DFT (PBEsol) gives Al$_2$CO (space group P$\bar{4}$m2) a conduction-band effective mass of 0.25 m_0. HSE06 hybrid DFT gives cesium rubidium thallium bromide (CsRb$_3$TlBr$_5$) (space group P1) (remark: doubtful) a conduction-band effective mass of 0.66 m_0. r²SCAN+D3(BJ) gives ordered Hg$_{0.25}$Zn$_{0.75}$Te (space group Cm) a conduction-band effective mass of 0.09 m_0. rSCAN predicts that the Mg-Hf-Ir-Ga compound MgHfIrGa (space group F$\bar{4}$3m) has a conduction-band effective mass of 1.41 m_0. DFT-LDA predicts that ordered K$_{0.5}$Na$_{0.5}$ZnP (space group P$\bar{3}$m1) (remark: doubtful) has a conduction-band effective mass of 0.14 m_0. r²SCAN+D3(BJ) gives ordered GaBr$_2$I$_{0.5}$Cl$_{0.5}$ (space group Cm) a conduction-band effective mass of 0.96 m_0. rMGGAC gives Al$_3$BN$_2$P$_2$ (space group P$\bar{4}$m2) (remark: doubtful) a conduction-band effective mass of 0.37 m_0. mBEEF predicts that CsF$_3$O$_3$Rb$_2$W (space group R3) has a conduction-band effective mass of 3.30 m_0.